Simulation summary

Ba6Bi3Sb (space group P21/c)
functional: r2SCAN+rVV10
formation energy: -1.12 eV/atom